Simulation summary

PET-OMat-S+D3(BJ) (machine-learned potential) gives GaAlSSe2 in R3m a formation energy from the elements of -0.8 eV/atom. DFT-r2SCAN predicts that FeAgO4 in I-4 has a formation energy from the elements of -0.5 eV/atom. DFT (LDA) gives Al4PdIr in C2/m (remark: doubtful: it includes the strain energy of another functional's geometry) a formation energy from the elements of -0.7 eV/atom. r2SCAN+rVV10 predicts that TaBiPbBaO6 in Cm has a formation energy from the elements of -2.4 eV/atom. r2SCAN+SOC gives Nb5ZrN6 in P-6m2 a formation energy from the elements of -1.4 eV/atom. DFT-r2SCAN gives VGe2 in I4/mmm a formation energy from the elements of -0.1 eV/atom. WC gives Pb2HfSe4 in I4/mmm (remark: doubtful: it includes the strain energy of another functional's geometry) a formation energy from the elements of -0.6 eV/atom. RPA@r2SCAN gives Pt4NbTa7 in I4mm a formation energy from the elements of -0.4 eV/atom.